Calculated properties

compound  system  method  remark  result
adlayer of CN on Al-terminated D023-ZrAl3(110)  1.47 nm² cell  rev-vdW-DF2  not checked against measurements; the surface itself rearranges; at best metastable in rev-vdW-DF2; may be far too high, as forms that rebuild the surface were set aside  Ē_f per adsorbate (θ = 10.2 nm⁻², zero of energy: CH4(g), NH3(g), H2(g)) 2.19 eV
an adlayer of C2H5 on Al/Cu-terminated η2-CuAl(001) (axes b < c < a)  1.23 nm² cell  optB88-vdW//rev-vdW-DF2  not checked against measurements  adlayer formation energy per adsorbate at 6.5/nm², with gaseous CH4 and H2 as reference states 0.90 eV; adlayer formation energy per adsorbate at 8.1/nm², with gaseous CH4 and H2 as reference states 1.15 eV
iridium (100) substrate carrying an adsorbed layer of atomic carbon  1.19 nm² cell  optB88-vdW//rev-vdW-DF2  -  adlayer formation energy per adsorbate at 0.8/nm², with gaseous CH4 and H2 as reference states 1.00 eV; adlayer formation energy per adsorbate at 3.4/nm², with gaseous CH4 and H2 as reference states 1.01 eV; adlayer formation energy per adsorbate at 5.0/nm², with gaseous CH4 and H2 as reference states 1.09 eV; adlayer formation energy per adsorbate at 6.7/nm², with gaseous CH4 and H2 as reference states 1.14 eV
(0001) facet of Ti5Si3, Si/Ti-terminated, with adsorbed SiCl  1.44 nm² cell  optB88-vdW//rev-vdW-DF2  not checked against measurements; at best metastable in rev-vdW-DF2; lies above a mixture of thinner and denser layers in rev-vdW-DF2  Ē_f per adsorbate (θ = 4.2 nm⁻², zero of energy: SiH4(g), HCl(g), H2(g)) -1.52 eV
CH adlayer on the Al-terminated Ni2Al3(10-11) surface  1.21 nm² cell  r2SCAN+rVV10//rev-vdW-DF2  not checked against measurements  adlayer formation energy per adsorbate at 0.8/nm², with gaseous CH4 and H2 as reference states 0.00 eV; adlayer formation energy per adsorbate at 4.1/nm², with gaseous CH4 and H2 as reference states 0.14 eV; adlayer formation energy per adsorbate at 5.0/nm², with gaseous CH4 and H2 as reference states 0.39 eV; adlayer formation energy per adsorbate at 5.8/nm², with gaseous CH4 and H2 as reference states 0.56 eV; adlayer formation energy per adsorbate at 8.3/nm², with gaseous CH4 and H2 as reference states 0.93 eV
N(CH3)2 adlayer on the Al-terminated NiAl(100) surface  1.0 nm² cell  rev-vdW-DF2  not checked against measurements; a forced packing, past saturation  Ē_f per adsorbate (θ = 7.0 nm⁻², zero of energy: CH4(g), NH3(g), H2(g)) 1.80 eV
(110) facet of RuAl, Al/Ru-terminated, with adsorbed OH  1.01 nm² cell  rev-vdW-DF2  not checked against measurements; the surface itself rearranges; at best metastable in rev-vdW-DF2; lies above a mixture of thinner and denser layers in rev-vdW-DF2  adlayer formation energy per adsorbate at 11.8/nm², with gaseous H2O and H2 as reference states -0.66 eV
atomic O adlayer on the Al/Cu-terminated θ-CuAl2(101) surface  1.41 nm² cell  r2SCAN+rVV10//rev-vdW-DF2  not checked against measurements; the surface itself rearranges; lies above a mixture of thinner and denser layers in rev-vdW-DF2  average formation energy per adsorbate with respect to O2 gas, 6.4 adsorbates/nm² -4.23 eV; average formation energy per adsorbate with respect to O2 gas, 8.5 adsorbates/nm² -4.38 eV; average formation energy per adsorbate with respect to O2 gas, 10.7 adsorbates/nm² -4.44 eV
an adlayer of CH3O on Rh(100)  1.16 nm² cell  rev-vdW-DF2  the surface itself rearranges; at best metastable in rev-vdW-DF2; a forced packing, past saturation  Ē_f per adsorbate (θ = 12.0 nm⁻², zero of energy: CH4(g), H2O(g), H2(g)) 1.72 eV
adlayer of TiCp on Si/Ti-terminated C54-TiSi2(131) (axes a < b < c)  1.84 nm² cell  rev-vdW-DF2  not checked against measurements  E_f per adsorbate at 0.5 nm⁻² (average, referenced to Ti(s), CH4(g) and H2(g)) 3.45 eV; E_f per adsorbate at 1.1 nm⁻² (average, referenced to Ti(s), CH4(g) and H2(g)) 3.40 eV; E_f per adsorbate at 1.6 nm⁻² (average, referenced to Ti(s), CH4(g) and H2(g)) 3.39 eV; E_f per adsorbate at 2.2 nm⁻² (average, referenced to Ti(s), CH4(g) and H2(g)) 3.38 eV; E_f per adsorbate at 2.7 nm⁻² (average, referenced to Ti(s), CH4(g) and H2(g)) 3.36 eV; E_f per adsorbate at 3.3 nm⁻² (average, referenced to Ti(s), CH4(g) and H2(g)) 3.55 eV